Simulation summary

Ag3Pd2Ba [P6/mmm] / DFT-r2SCAN / zz component of the Ba electric-field-gradient tensor in its principal axis system 11.0 ×10²¹ V/m² / asymmetry parameter η of the Ba EFG tensor 0.00 / magnitude of CQ(Ba) 62.7 MHz / highest Ba NQR frequency 31.4 MHz / zz component of the Pd electric-field-gradient tensor in its principal axis system -6.64 ×10²¹ V/m² / asymmetry parameter η of the Pd EFG tensor 0.00
Ag3RbCs2P2 [R-3m] / r2SCAN+rVV10 / shortest Ag–P bond length 2.44 Å / shortest Cs–P bond length 3.48 Å / shortest Cs–Rb bond length 3.95 Å